DFT results

crystal & system & theory & result \\
\hline
isolated neutral Ca–Kr atom pair & lowest electronic state found, positive if the Kr end is positive & scalar-relativistic r2SCAN & dipole moment at R = 2 Å 2.04 D; dipole moment at R = 2.2 Å 2.80 D; dipole moment at R = 2.4 Å 3.23 D; dipole moment at R = 2.6 Å 3.35 D; dipole moment at R = 2.8 Å 3.20 D; dipole moment at R = 3 Å 2.86 D \\
gaseous MoH(O)(OH)I2 & - & ωB97X-D3(BJ) & electric dipole magnitude 2.35 D \\
isolated neutral Nb–Ag atom pair & lowest electronic state found, positive if the Ag end is positive & scalar-relativistic r2SCAN & dipole moment at R = 2.2 Å -1.50 D; dipole moment at R = 2.4 Å -1.53 D \\
isolated neutral Fe–Hg atom pair & lowest electronic state found, positive if the Hg end is positive & scalar-relativistic r2SCAN & dipole moment at R = 0.35 Å 2.28 D; dipole moment at R = 0.4 Å 3.08 D; dipole moment at R = 0.45 Å 2.95 D; dipole moment at R = 0.5 Å 1.63 D; dipole moment at R = 0.6 Å -1.16 D; dipole moment at R = 0.7 Å -0.43 D \\
gaseous Mo(OH)Cl4 & - & ωB97X-D3(BJ) & electric dipole magnitude 1.67 D \\
gaseous PbF & name: lead monofluoride & ωB97M-V without VV10//ωB97X-D3(BJ) & permanent dipole moment (PDM) 3.62 D \\
isolated neutral Na–Se atom pair & lowest electronic state found, positive if the Se end is positive & scalar-relativistic r2SCAN & dipole moment at R = 0.2 Å -0.05 D; dipole moment at R = 0.25 Å -0.80 D; dipole moment at R = 0.3 Å -0.39 D; dipole moment at R = 0.35 Å 0.29 D; dipole moment at R = 0.4 Å 0.70 D; dipole moment at R = 0.45 Å 0.75 D \\
isolated neutral In–Re atom pair & lowest electronic state found, positive if the Re end is positive & scalar-relativistic r2SCAN & dipole moment at R = 1.5 Å 1.64 D; dipole moment at R = 1.6 Å 0.13 D; dipole moment at R = 1.8 Å 0.66 D; dipole moment at R = 2 Å 0.68 D; dipole moment at R = 2.2 Å 0.59 D; dipole moment at R = 2.4 Å 0.59 D \\
gaseous Hf(OSi(CH3)(OSiH3)2)(CH3O)2Cp & - & ωB97X-D3(BJ) & electric dipole magnitude 2.24 D \\
gaseous AlCl & name: aluminium monochloride & ωB97M-V without VV10//ωB97X-D3(BJ) & permanent dipole moment (PDM) 1.80 D \\
isolated neutral O–Ta atom pair & lowest electronic state found, positive if the Ta end is positive & scalar-relativistic r2SCAN & dipole moment at R = 1.1 Å -2.11 D; dipole moment at R = 1.2 Å -1.02 D; dipole moment at R = 1.3 Å 0.01 D; dipole moment at R = 1.4 Å 0.96 D; dipole moment at R = 1.5 Å 1.80 D \\
gaseous Ir(EtCp)(chd) & chd: 1,3-cyclohexadiene & PBE0-D3(BJ) & static dipole moment 1.10 D; HOMO energy -5.66 eV; calculated HOMO-LUMO gap 5.46 eV; vibrational zero-point energy 699.5 kJ/mol; entropy S°(T) at T = 298 K 473 J/(mol K) \\
isolated neutral F–Au atom pair & lowest electronic state found, positive if the Au end is positive & scalar-relativistic r2SCAN & dipole moment at R = 0.6 Å -0.95 D; dipole moment at R = 0.7 Å -1.93 D; dipole moment at R = 0.8 Å -2.83 D; dipole moment at R = 0.9 Å -3.17 D; dipole moment at R = 1 Å -2.88 D; dipole moment at R = 1.1 Å -2.09 D \\
gaseous BaMe & name: methylbarium & ωB97M-V without VV10//ωB97X-D3(BJ) & permanent dipole moment (PDM) 2.89 D \\
gaseous WO(OH)Cl3 & - & ωB97X-D3(BJ) & electric dipole magnitude 2.77 D \\
an isolated pair of neutral Ne and Bi atoms & lowest electronic state found, positive if the Bi end is positive & scalar-relativistic r2SCAN & dipole moment at R = 1.2 Å -3.84 D; dipole moment at R = 1.3 Å -3.62 D; dipole moment at R = 1.4 Å -3.38 D; dipole moment at R = 1.5 Å -3.11 D; dipole moment at R = 1.6 Å -2.80 D; dipole moment at R = 1.8 Å -2.17 D \\
gaseous ZrF4(NCMe) & NCMe: acetonitrile & PBE0-D3(BJ) & dipole moment of the molecule, μ 8.64 D; HOMO level -10.76 eV; calculated HOMO–LUMO gap 9.76 eV; zero-point correction 144.3 kJ/mol; entropy at 298 K and standard pressure 438 J/(mol K); harmonic wavenumber of the most intense infrared absorption 654 cm-1 \\
gaseous PH(SiH3) & name: hydrido(silyl)phosphorus & ωB97M-V without VV10//ωB97X-D3(BJ) & permanent dipole moment (PDM) 0.51 D \\
isolated neutral Si–Ni atom pair & lowest electronic state found, positive if the Ni end is positive & scalar-relativistic r2SCAN & dipole moment at R = 1.8 Å 0.75 D \\
gaseous SiCl3N(CH3)2 & - & ωB97X-D3(BJ) & electric dipole magnitude 2.63 D \\
isolated neutral Al–Cl atom pair & lowest electronic state found, positive if the Cl end is positive & scalar-relativistic r2SCAN & dipole moment at R = 0.125 Å 2.24 D; dipole moment at R = 0.15 Å 2.31 D; dipole moment at R = 0.2 Å 2.54 D; dipole moment at R = 0.25 Å 2.71 D; dipole moment at R = 0.3 Å 2.46 D; dipole moment at R = 0.35 Å -1.49 D \\
gaseous SiMe3(OH) & name: hydroxytrimethylsilane & ωB97M-V without VV10//ωB97X-D3(BJ) & permanent dipole moment (PDM) 1.31 D \\
gaseous Si(iPr)(NMe2)3 & - & PBE0-D3(BJ) & dipole moment of the molecule, μ 0.46 D; HOMO level -5.72 eV; calculated HOMO–LUMO gap 5.46 eV; zero-point correction 901.9 kJ/mol; entropy at 298 K and standard pressure 568 J/(mol K); harmonic wavenumber of the most intense infrared absorption 2977 cm-1 \\
isolated neutral He–Cd atom pair & lowest electronic state found, positive if the Cd end is positive & scalar-relativistic r2SCAN & dipole moment at R = 0.07 Å -0.09 D; dipole moment at R = 0.1 Å -0.05 D; dipole moment at R = 0.125 Å -0.05 D; dipole moment at R = 0.15 Å -0.06 D; dipole moment at R = 0.2 Å -0.05 D; dipole moment at R = 0.25 Å 0.00 D \\